Simulation summary

compound  space group  theory  formation energy [eV per atom]
LuGaO3  P63/mmc  DFT-r2SCAN  -2.97
Tc4Al3  I4/mmm  DFT-r2SCAN  -0.45
2H-LiNbS2  P63/mmc  r2SCANh  -1.54
Sc4CuGa3  Amm2  DFT-r2SCAN  -0.57